Simulation summary

amorphous HfO2 with 6.7 OH per nm², reaction O-H* + Hf(NEtMe)4 → O-Hf(NEtMe)3* + HNEtMe (Hf(NEtMe)4 = tetrakis(ethylmethylamido)hafnium) at a full inhibitor layer of bis(dimethylamino)dimethylsilane (bound by SiMe2(NMe2)2 + H* → SiC4H12N* + C2H7N; 1.7 per nm²), 1.19 nm² cell, gas at 10 Pa by transition-state theory on optB88-vdW//r2SCAN+rVV10 (remark: not checked against measurements; a surface atom is drawn up, over an unknown barrier; an unconfirmed saddle; one patch of a glass that a learned potential made; with estimated vibrations) => log10 of the first-order rate constant for reaction of the adsorbed species, in s⁻¹, at 250 °C -5.2, log10 of the backward rate constant (s⁻¹) at 250 °C 3.3, log10 of the fraction of impinging molecules that react at 250 °C -14.0
pristine TiN(100), reaction [C2H6N]* + Ru(cymene)(chd) → [C2H6N]Ru(cymene)* + chd (Ru(cymene)(chd) = (1,3-cyclohexadiene)(p-cymene)ruthenium) at a full inhibitor layer of bis(dimethylamino)dimethylsilane (bound by SiMe2(NMe2)2 → SiC4H12N* + C2H6N*; 1.1 per nm²), 1.78 nm² cell by r2SCAN+rVV10 (remark: not checked against measurements; from a constrained structure, not a true saddle) => E_TS relative to the separated reactants 2.05 eV, reaction barrier from the adsorbed state 2.89 eV
W(110), with half a layer of O in threefold hollows (2×1), inhibitor layer of aniline (bound by aniline → C6H6N* + ½ H2), 1.70 nm² cell, 0.6 molecules per nm² by r2SCAN+rVV10 => fractional coverage based on van der Waals radii 0.21, largest pinhole diameter 9.9 Å, mean vertical distance from the surface to the molecules' topmost atoms 3.6 Å
methylated amorphous SiO2 (a model of SiOCH), with 2.8 Si-CH3 and 1.4 OH per nm², carrying the product of O-H* + CoCp(CO)2 → O-Co(CO)2* + CpH, H2 adsorbed, 1.45 nm² cell by rev-vdW-DF2//r2SCAN+rVV10 (remark: not checked against measurements; a structure isn't fully relaxed; one patch of a glass that a learned potential made; the slab may have a lower form) => adsorption energy for molecular (undissociated) adsorption, negative if favorable -0.12 eV
Ru(0001)-(2×2)-O (0.25 ML, hcp sites), tricarbonyl(trimethylenemethane)ruthenium adsorbed on a full inhibitor layer of (dimethylamino)trimethylsilane (bound by SiMe3(NMe2) → SiC3H9* + C2H6N*; 1.1 per nm²), 1.76 nm² cell by r2SCAN+rVV10 (remark: the inhibitors move aside, over an unknown barrier) => shortest distance from the molecule's C to the surface's Ru 2.14 Å, precursor Ru height above the top non-hydrogen atom of the undisturbed layer -1.7 Å, adsorbate net charge from Bader analysis -1.25 e
bare Cu(111) slab, reaction [C6H6N]* + RuCpEt(CO)2 → Et* + [C6H6N]Ru(C5H5)(CO)2 (RuCpEt(CO)2 = dicarbonyl(cyclopentadienyl)(ethyl)ruthenium) at a full inhibitor layer of aniline (bound by aniline → C6H6N* + ½ H2; 5.4 per nm²), 1.48 nm² cell, gas at 10 Pa by transition-state theory on r2SCAN+rVV10 (remark: not checked against measurements; a surface atom is drawn up, over an unknown barrier; an inhibitor lifts off the surface, over an unknown barrier; from a constrained structure, not a true saddle; with estimated vibrations) => log10 of the frequency factor for reaction of the adsorbed molecule in s⁻¹ at 250 °C 12.2, log10 of the first-order rate constant for reaction of the adsorbed species, in s⁻¹, at 250 °C -23.2